hexagonal Ta₂Sn (No. 194) was studied in DFT-PBEsol, where its density of states within about 0.2 eV of the Fermi level equals 0.805 states/eV per atom.
tetragonal LiYTe₂ (No. 123) was studied in DFT-PBEsol, where its density of states within about 0.2 eV of the Fermi level equals 0.216 states/eV per atom, its mean Fermi velocity equals 2.971 10⁵ m/s, its shear modulus (Hill average) equals 25.58 GPa, its Young's modulus (Hill average) equals 65.30 GPa, its elastic constant C11 equals 73.29 GPa and its elastic constant C12 equals 40.65 GPa.